r²SCAN predicts that Zn on an Al site at the Σ5 (310)[001] symmetric tilt grain boundary of θ-phase CuAl₂ (substituting for Al 2.3 Å from the boundary plane, one solute atom per 0.91 nm²) (remark: not checked against measurements) has a solute segregation energy, referenced to a substitutional site in bulk CuAl₂ (negative values favour segregation) of -0.08 eV.